DFT results

With DD-PBE0 on HSE06 geometries, we obtain for Nb replacing Hf next to In replacing Hf in monoclinic HfO2 (charge +1, spin 1/2, about C1 symmetry, nucleus: Hf with 7 O at 2.04 to 2.20 Å, 2.14 Å from the atom with the most spin) (remark: the isotropic part lacks core polarization) a ¹⁷⁷Hf isotropic hyperfine parameter a_iso of -18.1 MHz and an axial part (A∥ − A_iso)/2 of the ¹⁷⁷Hf hyperfine tensor of -0.75 MHz.